Calculated properties

InScYN3 (I4mm, #107), biaxial ε∥ = -3%, (100) plane by SCAN → mean atomic volume 12.4 Å^3/atom
Zn2AgCd (Fm-3m, #225) by DFT (LDA) → DOS within ~0.2 eV of EF 0.189 states/eV per atom, avg. Fermi velocity vF 15.14 10⁵ m/s
Zn5CdO6 (Cm, #8) by BLYP → calculated energy gap 0.64 eV
HgPd3 (Pm-3m, #221) by r2SCAN+rVV10 → elastic tensor component C44 60.52 GPa, Poisson's ratio (Voigt–Reuss–Hill average) 0.398, aggregate compressional wave velocity VP 3.998 km s⁻¹, polycrystalline shear wave velocity 1.648 km s⁻¹, θD^el 220.3 K
PbGe3 (P3m1, #156) by DFT-PBEsol → DOS within ~0.4 eV of EF 0.208 states/eV per atom
lithium niobate (LiNbO3) (C2/m, #12) by DFT-PBEsol → calculated energy gap 3.53 eV [experiment: LiNbO3 (R3c): optical gap = 3.78 eV]
CoPdSi2 (Pmn2_1, #31) by DFT-PBEsol → ΔHf -0.58 eV/atom
Al4Te2SeS (P3m1, #156), ε_[1-100] = -1%, uniaxial by HSE06@PBE → calculated Eg (direct) 2.119 eV
stannous sulfate (SnSO4), isolated sheet by HSE06@PBE → calculated energy gap 5.50 eV
NbTaLi2O6 (R-3, #148), ε_[11-20] = +1%, uniaxial by MACE-MPA-0 (machine-learned potential) → mean atomic volume 11.1 Å^3/atom
Si3Ge3N8 (R3, #146) by DFT-r2SCAN → CBM effective mass 0.36 m0
Cu2Cd2S3Se (Cm, #8) by SevenNet-l3i5 (machine-learned potential) (remark: without LO-TO splitting) → ω_max(Γ) 288 cm-1